First-principles data

According to r2SCAN+rVV10, an inhibitor layer of methanethiol (bound by MeSH → CH3S* + ½ H2) on clean Ru(0001) surface (1.57 nm² cell) (remark: this method missed its lab check on layers' densities and losses) has a ΔE_rxn per added molecule, 0 → 0.6 nm⁻² of -2.59 eV, a ΔE_rxn per added molecule, 0.6 → 1.3 nm⁻² of -2.50 eV, a ΔE_rxn per added molecule, 1.3 → 2.5 nm⁻² of -2.39 eV, a ΔE_rxn per added molecule, 2.5 → 3.2 nm⁻² of -2.23 eV, a ΔE_rxn per added molecule, 3.2 → 4.4 nm⁻² of -2.18 eV and a ΔE_rxn per added molecule, 4.4 → 5.1 nm⁻² of -1.67 eV. According to optB88-vdW//r2SCAN+rVV10, an inhibitor layer of ethanethiol (bound by EtSH → C2H5S* + ½ H2) on clean W(110) surface (1.48 nm² cell) (remark: r2SCAN+rVV10 missed its lab check on layers' densities and losses) has a ΔE_rxn per added molecule, 0 → 0.7 nm⁻² of -2.44 eV, a ΔE_rxn per added molecule, 0.7 → 1.3 nm⁻² of -2.46 eV, a ΔE_rxn per added molecule, 1.3 → 2 nm⁻² of -2.38 eV, a ΔE_rxn per added molecule, 2 → 2.7 nm⁻² of -2.42 eV, a ΔE_rxn per added molecule, 2.7 → 4 nm⁻² of -2.37 eV and a ΔE_rxn per added molecule, 4 → 4.7 nm⁻² of -2.26 eV. At the r2SCAN+rVV10 level, an inhibitor layer of ethanethiol (bound by EtSH → C2H5S* + ½ H2) on bare (100) face of TiN (1.78 nm² cell) (remark: this method missed its lab check on layers' densities and losses) shows a ΔE_rxn per added molecule, 3.9 → 4.5 nm⁻² of -1.24 eV and a ΔE_rxn per added molecule, 4.5 → 5 nm⁻² of -1.13 eV. At the rev-vdW-DF2//r2SCAN+rVV10 level, an inhibitor layer of benzotriazole (bound by benzotriazole + OH* → C6H4N3* + H2O) on a-Al2O3 (7.2 OH/nm²) (1.11 nm² cell) (remark: r2SCAN+rVV10 missed its lab check on layers' densities and losses; one patch of a glass that a learned potential made; the slab has a lower form) shows a ΔE_rxn per added molecule, 0 → 0.9 nm⁻² of -0.55 eV, a ΔE_rxn per added molecule, 0.9 → 1.8 nm⁻² of -0.50 eV, a ΔE_rxn per added molecule, 1.8 → 2.7 nm⁻² of -0.51 eV, a ΔE_rxn per added molecule, 2.7 → 3.6 nm⁻² of -0.17 eV and a ΔE_rxn per added molecule, 3.6 → 4.5 nm⁻² of 0.84 eV. At the r2SCAN+rVV10 level, an inhibitor layer of aniline (bound by aniline → C6H6N* + ½ H2) on clean Cu(110) surface (1.08 nm² cell) (remark: this method missed its lab check on layers' densities and losses) shows a ΔE_rxn per added molecule, 0 → 0.9 nm⁻² of -1.42 eV, a ΔE_rxn per added molecule, 0.9 → 1.9 nm⁻² of -1.25 eV, a ΔE_rxn per added molecule, 1.9 → 2.8 nm⁻² of -0.94 eV, a ΔE_rxn per added molecule, 2.8 → 3.7 nm⁻² of -1.16 eV and a ΔE_rxn per added molecule, 3.7 → 4.6 nm⁻² of -0.16 eV. At the optB88-vdW//r2SCAN+rVV10 level, an inhibitor layer of butanethiol (bound by BuSH + NH2* → C4H9S* + NH3) on NH2-functionalized α-cristobalite SiO2(101) (4.9 groups nm⁻²) (1.63 nm² cell) (remark: r2SCAN+rVV10 missed its lab check on layers' densities and losses; the slab has a lower form; this layer may not form) shows a ΔE_rxn per added molecule, 0 → 0.6 nm⁻² of -0.32 eV, a ΔE_rxn per added molecule, 0.6 → 1.2 nm⁻² of -0.34 eV, a ΔE_rxn per added molecule, 1.2 → 1.8 nm⁻² of -0.40 eV, a ΔE_rxn per added molecule, 1.8 → 2.5 nm⁻² of -0.24 eV, a ΔE_rxn per added molecule, 2.5 → 3.1 nm⁻² of -0.40 eV and a ΔE_rxn per added molecule, 3.1 → 3.7 nm⁻² of -0.45 eV. According to rev-vdW-DF2, an ordered monolayer of the amine C10H6F17N (R-NH2 → RNH2*, R = 1H,1H,2H,2H-perfluorodecyl) on bare monoclinic HfO2(001) (remark: not checked against measurements; a small difference, which magnifies errors; at one density or more, includes a rearrangement of the surface) has a differential reaction energy per molecule from 1.90 to 2.53 molecules/nm² (negative = favorable) of -3.1 eV and a differential reaction energy per molecule from 2.53 to 3.79 molecules/nm² (negative = favorable) of -1.8 eV.